First-principles data

When N vacancy in Ca3PN [Pm-3m] is calculated with HSE06 hybrid DFT (remark: further charges may be stable; The perfect crystal gains by a distortion that a defect or a carrier set off in another calculation, so it is probably unstable at 0 K, and these numbers are for the undistorted form), the (2+/1+) thermodynamic transition level above the valence band edge is 0.78 eV, the (2+/1+) thermodynamic transition level below the conduction band edge is 0.84 eV, the (1+/0) thermodynamic transition level above the valence band edge is 1.63 eV and the donor ionization energy (1+/0) is 0.00 eV.